Computed values

Compound & Symmetry & Method & Result \\
\hline
chalcopyrite CuAlS$_{2}$ & - & an optimally tuned hybrid (PBE-based) & optimally tuned short-range exact-exchange fraction 25.9 %; ⟨r²⟩ − ⟨r⟩² of the Wannier function used for tuning 3.08 Å² \\
Sr$_{7}$Cu$_{16}$GaO$_{24}$ & P1 & r2SCAN+U & ΔH$_{f}$ -1.49 eV per atom \\
NaRu$_{2}$GeN & Cmcm & r2SCAN & theoretical density 6.84 g/cm³; E$_{compound}$ − E$_{competing}$ phases 55 meV per atom; cohesion energy 4.61 eV per atom; Fermi-level density of states 0.55 per eV per atom \\
ordered ZnGe$_{0.5}$Si$_{0.5}$N$_{2}$ & P2$_{1}$ & r2SCAN+rVV10 & average volume per atom 10.8 A^3/atom \\